Formula; Symmetry; Theory; Result
MgAu14Zn; P4/mmm; r2SCAN meta-GGA; calculated E_g 0.00 eV
trigonal NaTl3Be2Cl8; P-3m1, no. 164; r²SCAN+rVV10; "calculated minimum direct band gap 4.70 eV; calculated fundamental gap including spin–orbit effects 4.37 eV"
NaPtIrO6; P-31c; r2SCAN meta-GGA; "DOS(E_F) (with SOC) 0.45 per eV per atom; SOC-corrected cohesive energy 4.13 eV atom⁻¹"
orthorhombic NpBPO; Pmc21, no. 26; r2SCAN meta-GGA; "average Np Bader charge 1.57 e; average B Bader charge 1.03 e; average P Bader charge -1.08 e; average O Bader charge -1.52 e"